Pd3Ag2 (R-3m) by r2SCAN => mean Bader charge (Pd) -0.05 e, mean Bader charge (Ag) 0.07 e
Bi2Te2O5(TeO3)2 (P21/c) by r2SCAN => mean Bader charge (Bi) 2.07 e, mean Bader charge (Te) 2.39 e, mean Bader charge (O) -1.25 e
GeIr2Si (P21/c, No. 14) by r2SCAN => mean Bader charge (Ir) -1.01 e, mean Bader charge (Ge) 0.58 e, mean Bader charge (Si) 1.44 e
Br6CaU (C2/c, No. 15) by r2SCAN+rVV10 => mean Bader charge (Ca) 1.56 e, mean Bader charge (U) 2.22 e, mean Bader charge (Br) -0.63 e